First-principles data

Mg2GaPN4 (space group Pmn2_1, #31) ((001) in-plane biaxial strain of -0.8%) was studied in HSE06, where its calculated smallest direct gap equals 4.160 eV.
Al3PAs2 (space group P3m1, #156) was studied in PBEsol (remark: without LO-TO splitting), where its highest zone-center phonon equals 427 cm⁻¹.
BeCdSnSiP4 (space group I-4, #82) was studied in r2SCAN+D3(BJ), where its electron effective mass equals 0.30 electron masses.
Within PBEsol, Mg2Bi3As (space group C2) (remark: without LO-TO splitting) is found to have a highest zone-center phonon of 267 cm⁻¹.